Simulation summary

When wurtzite MgSe in P63mc (-4.5% biaxial strain in the (10-10) plane) is calculated with BLYP (remark: without LO-TO splitting), the maximum zone-center phonon frequency (no LO-TO splitting) is 291 cm-1.
When Mg2Hf2AsP3 in Pm (at 6 GPa) is calculated with DFT (PBEsol) (remark: without LO-TO splitting), the maximum zone-center phonon frequency (no LO-TO splitting) is 356 cm-1.
When Sc2TeSe in P-6m2 is calculated with SG4 (remark: without LO-TO splitting), the maximum zone-center phonon frequency (no LO-TO splitting) is 259 cm-1.
When orthorhombic Ga₅Al₃Sb₄As₄ in Amm2 (uniaxial strain ∥ [100]: +3%) is calculated with r2SCAN meta-GGA (remark: without LO-TO splitting), the maximum zone-center phonon frequency (no LO-TO splitting) is 339 cm-1.
We ran r2SCAN meta-GGA on tetragonal BaMg₂AgZn in I4mm (remark: without LO-TO splitting) and found that its maximum zone-center phonon frequency (no LO-TO splitting) is 219 cm-1.
When hexagonal Cu₃Sn in P6₃/mmc ((11-20) plane strained biaxially by +1.5%) is calculated with DFT (PBEsol) (remark: without LO-TO splitting), the maximum zone-center phonon frequency (no LO-TO splitting) is 217 cm-1.
We ran DFT (PBEsol) on cubic TiZrMoIr in F-43m (remark: without LO-TO splitting) and found that its maximum zone-center phonon frequency (no LO-TO splitting) is 249 cm-1.
When cubic BaSrAgBi in F-43m (+4.5% equibiaxial strain in (111), other strain components zero) is calculated with DFT (PBEsol) (remark: without LO-TO splitting), the maximum zone-center phonon frequency (no LO-TO splitting) is 94 cm-1.
When AuAsS in Cm is calculated with r²SCAN+D3(BJ) (remark: without LO-TO splitting), the maximum zone-center phonon frequency (no LO-TO splitting) is 310 cm-1.
We ran HSE06 hybrid DFT on Al5Zn in P-6m2 (remark: without LO-TO splitting) and found that its maximum zone-center phonon frequency (no LO-TO splitting) is 307 cm-1.
When cubic LiYC in F-43m is calculated with PET-OMAD-S+D3(BJ) (machine-learned potential) (remark: without LO-TO splitting), the maximum zone-center phonon frequency (no LO-TO splitting) is 439 cm-1.
We ran optB88-vdW on marcasite iridium pernitride (remark: without LO-TO splitting) and found that its maximum zone-center phonon frequency (no LO-TO splitting) is 862 cm-1.